Relaxed structures from a DFT study of the reaction Ru(C2H5)Cp(CO)2* + O* → Ru(CH3CH)Cp(CO)2* + OH* on Ru(10-15) precovered with 5.9 O per nm²

They can include metastable forms and reference structures, such as a clean host or a free molecule. Learned potentials proposed many of the starting structures, and made any amorphous part.

A slab (O10Ru100), relaxed in rev-vdW-DF2 with the first 50 atoms held:
110
Lattice="14.2115 0 0 -6.4626 11.9131 0 0 0 25" pbc="T T F"
Ru 7.378 0.919 6
Ru 6.086 3.301 6
Ru 4.793 5.684 6
Ru 3.501 8.067 6
Ru 2.208 10.449 6
Ru 0.273 0.148 6.134
Ru -1.02 2.53 6.134
Ru -2.312 4.913 6.134
Ru -3.605 7.296 6.134
Ru -4.897 9.678 6.134
Ru 4.793 1.058 6.803
Ru 3.501 3.441 6.803
Ru 2.208 5.824 6.803
Ru 0.916 8.206 6.803
Ru -0.377 10.589 6.803
Ru 11.899 0.287 6.937
Ru 10.607 2.67 6.937
Ru 9.314 5.053 6.937
Ru 8.022 7.435 6.937
Ru 6.729 9.818 6.937
Ru 2.208 1.198 7.607
Ru 0.916 3.581 7.607
Ru -0.377 5.963 7.607
Ru -1.669 8.346 7.607
Ru -2.962 10.729 7.607
Ru 9.314 0.427 7.741
Ru 8.022 2.81 7.741
Ru 6.729 5.192 7.741
Ru 5.437 7.575 7.741
Ru 4.144 9.957 7.741
Ru -0.377 1.338 8.411
Ru -1.669 3.72 8.411
Ru -2.962 6.103 8.411
Ru -4.254 8.485 8.411
Ru -5.547 10.868 8.411
Ru 6.729 0.567 8.544
Ru 5.437 2.949 8.544
Ru 4.144 5.332 8.544
Ru 2.852 7.714 8.544
Ru 1.559 10.097 8.544
Ru 11.25 1.477 9.214
Ru 9.957 3.86 9.214
Ru 8.665 6.242 9.214
Ru 7.372 8.625 9.214
Ru 6.08 11.008 9.214
Ru 4.144 0.706 9.348
Ru 2.852 3.089 9.348
Ru 1.559 5.471 9.348
Ru 0.267 7.854 9.348
Ru -1.026 10.237 9.348
Ru 8.69 1.62 10.017
Ru 7.383 4.005 10.015
Ru 6.1 6.397 10.027
Ru 4.78 8.771 9.991
Ru 3.505 11.147 10.013
Ru 1.572 0.832 10.113
Ru 0.263 3.247 10.121
Ru -1.011 5.61 10.139
Ru -2.325 7.988 10.092
Ru -3.608 10.389 10.137
Ru 6.069 1.773 10.796
Ru 4.794 4.123 10.791
Ru 3.474 6.517 10.817
Ru 2.177 8.893 10.832
Ru 0.875 11.269 10.839
Ru 13.206 0.987 10.949
Ru 11.866 3.354 10.905
Ru 10.586 5.747 10.924
Ru 9.279 8.118 10.935
Ru 8.013 10.516 10.905
Ru 2.164 4.282 11.602
Ru 0.925 6.626 11.613
Ru -1.689 11.45 11.591
Ru 3.488 1.869 11.662
Ru 9.29 3.503 11.739
Ru 7.982 5.87 11.743
Ru -0.366 9.062 11.655
Ru 10.611 1.204 11.775
Ru 6.759 8.235 11.767
Ru 5.49 10.68 11.825
Ru 0.978 2.07 12.282
Ru -0.421 4.41 12.389
Ru -1.725 6.751 12.356
Ru -3.044 9.17 12.36
Ru -4.274 11.55 12.394
Ru 7.977 1.286 12.454
Ru 6.686 3.64 12.486
Ru 5.419 5.986 12.453
Ru 4.101 8.356 12.512
Ru 2.755 10.781 12.528
Ru 11.224 4.603 13.117
Ru 9.911 6.917 13.088
Ru 8.749 9.309 13.14
Ru 12.695 2.154 13.216
O 5.753 9.183 13.223
O 4.33 11.698 13.191
Ru 7.469 11.879 13.223
Ru 5.452 1.501 13.293
Ru 4.201 3.758 13.284
O -1.449 8.476 13.288
Ru 2.876 6.233 13.368
Ru 1.674 8.591 13.386
Ru 0.355 10.975 13.39
O -1.409 4.04 14.108
O -5.103 10.957 14.134
O 5.897 0.304 14.608
O 3.398 4.76 14.586
O 13.306 1.062 14.656
O 0.93 9.768 14.722
O 2.227 7.347 14.751
